Compound	Space group	System	Method	Result
LaRuZn	-	(10-10)-cut slab, about 12 Å thick (on the ordered crystal's own axes), with Y for the outermost La	HSE	electron work function 2.98 eV
(11-20)-oriented trigonal TiRu3Al2 surface	No. 164	8.5 Å film	PET-OMat-S (machine-learned potential)	γ_surf 2.23 J m-2
tetragonal Ti2RuRhCo2Al2	No. 115	-	WC	density of electronic states g(E) within roughly 0.4 eV on either side of the Fermi level 0.537 states/eV per atom; highest spin magnetic moment among all atomic sites 0.015 μ_B
cubic Ra2SrPtO6	No. 225	-	GGA-PBEsol	density of electronic states g(E) within roughly 0.4 eV on either side of the Fermi level 0.649 states/eV per atom
monoclinic WMo3Se4Te4	No. 8	atomically thin sheet, 2 layers	HSE06+D3	theoretical direct band gap 1.238 eV
(101)-oriented tetragonal NiCu4 surface	No. 139	5.0 Å film	GGA-PBEsol	density of electronic states g(E) within roughly 0.2 eV on either side of the Fermi level 0.730 states/eV per atom
rhombohedral Sc2BiS	No. 166	-	r2SCAN+SOC	density of electronic states g(E) within roughly 0.2 eV on either side of the Fermi level 0.527 states/eV per atom; avg. Fermi velocity vF 4.261 10⁵ m/s
hexagonal Ni3Fe	No. 194	-	SevenNet-0 (machine-learned potential)	heat of formation -0.04 eV per atom
Au3Sn2Sb2	C2/m	Li substituting for Au (7-fold site), 1 in 12	r²SCAN	lattice parameter a 12.91 Å; b 4.421 Å; cell parameter along the c axis 7.178 Å; mean dopant-site bond length (CN = 7) 2.836 Å; lattice volume change on a per-atom basis -0.572 %
orthorhombic Ga2B3P5	No. 44	neutral B vacancy defect (site 2 of 2), 30-atom cell	HSE	theoretical gap between the highest occupied and lowest unoccupied levels 0.000 eV
(11-20)-oriented hexagonal Nb4AgSnC2 surface	No. 187	7.9 Å film	HSE	theoretical band gap 0.00 eV
orthorhombic Sc6IrAg5	No. 71	Mg-for-Ag substitution (site 1 of 3), 1 in 10	r²SCAN	lattice parameter a 4.768 Å; b 6.843 Å; cell parameter along the c axis 14.32 Å; mean dopant-site bond length (CN = 14) 3.127 Å; lattice volume change on a per-atom basis 0.880 %